{"compound": "CoNiAg₂Al₆", "space_group": "Amm2", "method": "PBEsol", "volume per atom [Å^3/atom]": 14.2}
{"compound": "TiCoGe", "space_group": "P6₃/mmc", "method": "LDA", "volume per atom [Å^3/atom]": 12.7}